| compound | symmetry | theory | remark | result | observed |
|---|---|---|---|---|---|
| In₅PSb₄ | I-4 | HSE06 | - | formation enthalpy -0.2 eV per atom | - |
| ZnS | R3m | HSE06 | - | unit cell dimension a 3.835 Å; c 37.63 Å; ρ 4.051 g/cm3; average nearest-neighbor distance 2.349 Å; smallest first-neighbour distance of sulfur 2.348 Å; maximum distance from S to its first-shell neighbors 2.353 Å | a = 3.82, c = 37.44 Å (12R, hexagonal axes); ZnS (phase not stated): density = 4100 kg/m³ (Ag-activated scintillator) |
| CaSnPb₃S₅ | Imm2 | HISS | doubtful: it includes the strain energy of another functional's geometry | alloy formation enthalpy from the Immm parent compounds CaPb₄S₅ and CaSn₄S₅ 3.197 meV per atom | - |
| CrMn₂Ru | Fm-3m | r2SCAN+rVV10 | doubtful: it includes the strain energy of another functional's geometry | formation enthalpy 0.3 eV per atom | - |